At the HSE06@PBE level, HfSi$_2$O$_6$ in C2 shows a computed band gap of 6.75 eV.
According to WC, K$_2$ZrWO$_6$ in P4/mmm has a computed band gap of 0.00 eV.